First-principles data

Calculations on Al1 Ti1 V2 (space group F-43m) with DFT (PBEsol) yield a mean atomic volume of 14 Å³ per atom.